crystal, case, functional, remark, equilibrium length of the newly formed Ni-Cl bond in the optimized product structure [angstrom]
bare NiO(100), "etch step *Ni + *OH + HCl(g) → *Ni-Cl + H2O(g) (HCl turning OH into H2O; once the site has reacted with 1 HCl), 1.38 nm² cell", r²SCAN+rVV10, no Hubbard U, 2.26